DFT results

PBE gives MnFeTe2 (11-20) (space group P-3m1) (4.1 Å thick film) a mean distance to the nearest neighbour of 2.672 Å, a distance between the film's outermost nuclei of 3.154 Å and a shortest distance between two atoms of 2.671 Å. PBEsol gives the (10-10) surface of δ′-NbN (space group P63/mmc) (10.2 Å film) a mean distance to the nearest neighbour of 2.152 Å, a distance between the film's outermost nuclei of 9.014 Å and a shortest distance between two atoms of 2.118 Å. PBEsol gives CoPd (11-20) (space group R-3m) (9.2 Å thick film) a mean distance to the nearest neighbour of 2.483 Å, a distance between the film's outermost nuclei of 8.011 Å and a shortest distance between two atoms of 2.330 Å. PBE predicts that TiVSi4 (110) (space group F222) (4.1 Å thick film) has a mean distance to the nearest neighbour of 2.495 Å, a distance between the film's outermost nuclei of 2.349 Å and a shortest distance between two atoms of 2.447 Å. PBEsol gives Sc2GaN3 (010) (space group Immm) (8.9 Å thick film) a mean distance to the nearest neighbour of 2.150 Å, a distance between the film's outermost nuclei of 6.734 Å and a shortest distance between two atoms of 2.122 Å. PBEsol gives a freestanding sheet of Sn3GeS2Se6 a mean distance to the nearest neighbour of 2.566 Å, a height between the outermost atoms of 3.168 Å, a lattice constant a of 7.425 Å, a lattice constant b of 12.84 Å, a mean distance from Sn to its 6 nearest neighbours of 2.663 Å and a mean distance from Ge to its 6 nearest neighbours of 2.559 Å. PBEsol gives scheelite ZrGeO4 (001) (5.3 Å thick film) a mean distance to the nearest neighbour of 1.834 Å, a distance between the film's outermost nuclei of 4.369 Å and a shortest distance between two atoms of 1.785 Å. LDA predicts that the (10-10) surface of wurtzite InP (space group P63mc) (7.1 Å film) has a mean distance to the nearest neighbour of 2.472 Å, a distance between the film's outermost nuclei of 5.302 Å and a shortest distance between two atoms of 2.435 Å. PBE predicts that PtAuIn4 (11-20) (space group R-3m) (9.3 Å thick film) has a mean distance to the nearest neighbour of 2.787 Å, a distance between the film's outermost nuclei of 7.329 Å and a shortest distance between two atoms of 2.754 Å. PBEsol predicts that FeB (001) (space group Cmcm) (7.4 Å thick film) has a mean distance to the nearest neighbour of 1.932 Å, a distance between the film's outermost nuclei of 5.833 Å and a shortest distance between two atoms of 1.781 Å. PBE gives CaAl2PbSi (11-20) (space group P3m1) (8.7 Å thick film) a mean distance to the nearest neighbour of 2.668 Å, a distance between the film's outermost nuclei of 7.826 Å and a shortest distance between two atoms of 2.452 Å. PBEsol gives C54 TiSi2 (001) (8.5 Å thick film) a mean distance to the nearest neighbour of 2.500 Å, a distance between the film's outermost nuclei of 6.390 Å and a shortest distance between two atoms of 2.475 Å. PBE predicts that CuNiAl (100) (space group I4mm) (7.4 Å thick film) has a mean distance to the nearest neighbour of 2.456 Å, a distance between the film's outermost nuclei of 6.078 Å and a shortest distance between two atoms of 2.430 Å. PBE gives TiAl (10-10) (space group P-3m1) (5.1 Å thick film) a mean distance to the nearest neighbour of 2.710 Å, a distance between the film's outermost nuclei of 3.191 Å and a shortest distance between two atoms of 2.704 Å. PBE gives a freestanding sheet of GaBi2SbTe6 a mean distance to the nearest neighbour of 2.956 Å, a height between the outermost atoms of 7.594 Å, a lattice constant a of 4.277 Å, a lattice constant b of 7.493 Å, a mean distance from Bi to its 6 nearest neighbours of 3.175 Å and a mean distance from Ga to its 6 nearest neighbours of 3.008 Å. r2SCAN predicts that Zn3SO2 (110) (space group Cmc21) (5.1 Å thick film) has a mean distance to the nearest neighbour of 1.970 Å, a distance between the film's outermost nuclei of 4.390 Å and a shortest distance between two atoms of 1.886 Å.